amorphous Si3N4 with 4.3 NH2 and 4.3 NH per nm², Mo(CO)6 adsorbed on a full inhibitor layer of butanal (bound by butanal → C4H8O*; 0.9 per nm²), 1.16 nm² cell, gas at 10 Pa
functional: transition-state theory on r2SCAN+rVV10
remark: not checked against measurements; one patch of a glass that a learned potential made; the slab has a lower form; with estimated vibrations
log10 of the equilibrium fractional coverage by the intact molecule, ignoring reactions (250 °C): -7.7

a-SiO2 (4.1 OH/nm²), tetrakis(ethylmethylamido)hafnium adsorbed on a full inhibitor layer of acetic acid (bound by AcOH + OH* → C2H3O2* + H2O; 3.4 per nm²), 1.45 nm² periodic slab, gas held at 10 Pa
functional: transition-state theory on rev-vdW-DF2//r2SCAN+rVV10
remark: not checked against measurements; one patch of a glass that a learned potential made; the slab has a lower form; with estimated vibrations
log10 of the equilibrium fractional coverage by the intact molecule, ignoring reactions (250 °C): -13.6